DFT results

cerium fluorosulfide (P4/nmm, no. 129)
functional: r²SCAN
mn* parallel to the (001) plane: 0.30 m₀
me* along c: 1.2 m₀

HoSeF (Pnma, no. 62)
functional: r²SCAN
electron effective mass me* along the b direction: 0.33 m₀
me* along c: 1.8 m₀
electron effective mass along a: 2.0 m₀

C16H14Cu2I2S2 (P-1)
functional: r²SCAN+rVV10
electron effective mass at 4° from the a axis: 7.8 m₀
effective mass mn* for electrons 10° away from [111]: 48 m₀

InZr2(PO4)3 (R-3c, no. 167)
functional: r²SCAN
mn* parallel to the (001) plane: 4.4 m₀
me* along c: 3.2 m₀

ordered In0.75Ga0.25Sb (I-42m, no. 121)
functional: r²SCAN+rVV10
mn* parallel to the (001) plane: 0.018 m₀
me* along c: 0.019 m₀

Cs2MnSnO4 (I-4)
functional: r²SCAN+U
mn* parallel to the (001) plane: 0.42 m₀
me* along c: 0.40 m₀

bromine pentafluoride (Cmc21, no. 36)
functional: r²SCAN+rVV10
me* along c: 1.3 m₀
electron effective mass along a: 7.2 m₀
electron effective mass me* along the b direction: 23 m₀

CuScS2 (Pnma)
functional: r²SCAN
electron effective mass me* along the b direction: 0.48 m₀
me* along c: 2.0 m₀
electron effective mass along a: 4.5 m₀

AgTiF5 (Immm)
functional: r²SCAN
electron effective mass along a: 1.9 m₀
electron effective mass me* along the b direction: 2.3 m₀

RbAgCdBr4 (P21/m)
functional: r²SCAN+rVV10
electron effective mass me* along the b direction: 0.32 m₀
effective mass of electrons at an angle of 4° to the normal of the (100) plane: 0.35 m₀
electron m* at 4° relative to the c axis: 0.39 m₀

KAcCoO4 (P21/m, no. 11)
functional: r²SCAN+U
electron effective mass along a: 10 m₀

Cs2UBr5Cl (I4mm, no. 107)
functional: r²SCAN+U
mn* parallel to the (001) plane: 12 m₀
me* along c: 8.3 m₀